{"formula": "orthorhombic Cu₃NbTe₂S₂", "sg": "Cmm2, No. 35", "case": "at the lattice parameters of Cu₃NbSe₂S₂", "xc": "r2SCAN", "average nearest-neighbour interatomic distance [angstrom]": 2.366, "mean distance between the tellurium site and the 4 closest atoms [angstrom]": 2.589}
{"formula": "monoclinic Mg₃ZnO₄", "sg": "C2/m, No. 12", "case": "-3.6% biaxial (001) strain at constant perpendicular cell length", "xc": "PBEsol", "average nearest-neighbour interatomic distance [angstrom]": 2.039, "shortest Zn–X distance (X in the first shell) [angstrom]": 2.071, "distance from Zn to its farthest first-shell neighbor [angstrom]": 2.129}
{"formula": "trigonal CoAgCu₂Al₆", "sg": "P3m1, No. 156", "case": "+6.75% [11̄00]/[112̄0] shear strain", "xc": "PBEsol", "average nearest-neighbour interatomic distance [angstrom]": 2.408, "shortest Al–X distance (X in the first shell) [angstrom]": 2.348, "distance from Al to its farthest first-shell neighbor [angstrom]": 3.148}
{"formula": "cubic CsCdBr₃", "sg": "Pm3̄m, No. 221", "case": "at the lattice parameters of CsPbBr₃", "xc": "r2SCAN", "average nearest-neighbour interatomic distance [angstrom]": 3.213, "mean distance between the cadmium site and the 6 closest atoms [angstrom]": 2.967}